ordered Ta0.25Nb0.75As0.5P0.5 [Pmm2, No. 25] | PBEsol | density of states within about 0.4 eV of the Fermi energy: 0.237 states/eV per atom